Calculated properties

Within r2SCAN meta-GGA, Bi2RuFeO6 (R3) (-1% biaxial strain in the (0001) plane) (remark: doubtful: the average over energy may be far from the value at the Fermi level itself, and can even change the other way) is found to have a density of states N(E) averaged over approximately E_F ± 0.2 eV of 0.577 states/eV per atom.
La2SbO2 (No. 139) was studied in DFT (PBEsol) (remark: doubtful), where its density of states N(E) averaged over approximately E_F ± 0.2 eV equals 0.172 states/eV per atom.
TiNb3Rh6Al2 (No. 164) was studied in PET-OMat-S (machine-learned potential), where its minimum optical phonon frequency ω_min at the Γ point (imaginary modes negative) equals 30.28 1/cm.
In experiments on TiB2 (P6/mmm), the band gap is 0 eV (a metal, no gap). AlB2-type titanium diboride was studied in DFT-LDA, where its theoretical bandgap equals 0.00 eV.
SnSiN2O (No. 9) was studied in HSE06+D3(BJ)-ATM, where its theoretical bandgap equals 3.77 eV.
NiZnPBr (No. 160) was studied in DFT-LDA, where its density of states N(E) averaged over approximately E_F ± 0.2 eV equals 0.534 states/eV per atom and its mean Fermi velocity ⟨v_F⟩ equals 4.369 10⁵ m/s.
Within PET-OMat-S (machine-learned potential), RuSbAs (No. 31) (+2% biaxial strain in the (010) plane, other dimensions held) is found to have a strain energy of 12.70 meV atom⁻¹ and a mean in-plane stress σ_∥ (positive = tensile) of 4.913 GPa.
GeSi5C6 (P3m1) was studied in GFN1-xTB (tight binding), where its theoretical bandgap equals 2.27 eV.
Within DFT (PBE), ordered Ca0.5Sr0.5TiO3 (No. 123) is found to have a CBM effective mass of 0.54 m_e.
alpha-anhydrous magnesium sulfate was studied in r2SCAN meta-GGA, where its CBM effective mass equals 0.49 m_e.
Within PBE+D3(BJ), TaMo3S6Se2 (No. 44) is found to have a theoretical bandgap of 0.00 eV.
Within DFT (PBEsol), zirconium(IV) silicate (No. 141) is found to have a CBM effective mass of 3.07 m_e.
Within DFT-LDA, ordered Mg0.25Cd0.25Zn0.5Te (No. 8) (+2.25% biaxial strain in the (001) plane) is found to have a directional harmonic mean hole mass ⟨1/m_h*⟩⁻¹ of 0.177 m_e.
ordered Mg0.5Cd0.25Zn0.25S (No. 121) (+2.4% biaxial strain in the (001) plane) was studied in DFT (PBE), where its unit-cell edge length a equals 5.849 Å, its c-axis lattice parameter equals 10.89 Å, its density equals 3.163 g/cm^3, its mean NN distance equals 2.429 Å, its d_min(Cd–first shell) equals 2.585 Å and its maximum distance from Cd to its first-shell neighbors equals 2.585 Å.
Within MACE-MPA-0 (machine-learned potential), Mg2SnZrS2O4 (No. 87) is found to have a ΔE_f of -1.74 eV/atom.
SrPbTi2O6 (No. 99) was studied in revPBE (remark: doubtful: it includes the strain energy of another functional's geometry), where its ΔE_f equals -2.54 eV/atom.
Within DFT-LDA, Ga4PN3 (No. 215) is found to have a ΔE_f of -0.46 eV/atom.
Hg3Sb2 (No. 224) was studied in DFT-LDA (remark: doubtful), where its density of states N(E) averaged over approximately E_F ± 0.2 eV equals 0.427 states/eV per atom.
hexagonal Na3Sb (P63/mmc) (-0.75% biaxial strain in the (0001) plane) was studied in WC, where its directional harmonic mean hole mass ⟨1/m_h*⟩⁻¹ equals 0.202 m_e, its strain energy equals 0.614 meV atom⁻¹ and its mean in-plane stress σ_∥ (positive = tensile) equals -0.452 GPa.
Within DFT-LDA, LiCuS2 (No. 58) is found to have an atomic volume of 15.0 Å³/atom.
Within vdW-DF2, BaAlGa (No. 187) is found to have a density of states N(E) averaged over approximately E_F ± 0.2 eV of 0.664 states/eV per atom, a mean Fermi velocity ⟨v_F⟩ of 3.011 10⁵ m/s, a Hill shear modulus of 22.35 GPa, an aggregate Young's modulus Y (VRH) of 54.18 GPa, an elastic stiffness constant C11 of 67.89 GPa and an elastic stiffness constant C12 of 18.03 GPa.
sodium hexafluorogallate (No. 225) (on the lattice of Na3InF6) was studied in r2SCAN meta-GGA, where its theoretical bandgap equals 5.98 eV.
AgCrO2 (C2/m) (+0.75% biaxial strain in the (010) plane) was studied in DFT (PBEsol), where its maximum atom-resolved spin moment equals 2.645 Bohr magnetons, its strain energy equals 1.151 meV atom⁻¹ and its mean in-plane stress σ_∥ (positive = tensile) equals 2.542 GPa.
Ca2Ti4V2O13 (No. 12) was studied in PBE+U, where its unit-cell edge length a equals 15.02 Å, its unit-cell parameter b equals 3.761 Å, its c-axis lattice parameter equals 9.415 Å and its lattice parameter β (conventional cell) equals 98.90 deg.